Formula; Symmetry; Functional; Remark; Result
Sr2PCl; R-3m; PBEsol; -; "hole effective mass m_h* harmonically averaged over directions 0.701 mₑ; arithmetic mean of the Voigt and Reuss shear moduli 20.89 GPa; Hill-averaged Young's modulus 51.98 GPa; stiffness matrix element C11 70.54 GPa; stiffness matrix element C12 21.46 GPa"
cesium zinc bismuth fluoride CsZnBiF6; P312, No. 149; HSE06; doubtful; hole effective mass m_h* harmonically averaged over directions 5.080 mₑ
In2PdClBr3; Amm2, No. 38; BLYP; -; hole effective mass m_h* harmonically averaged over directions 0.578 mₑ
NaAcPb2Se2S2; Imm2, No. 44; mTASK; -; hole effective mass m_h* harmonically averaged over directions 0.189 mₑ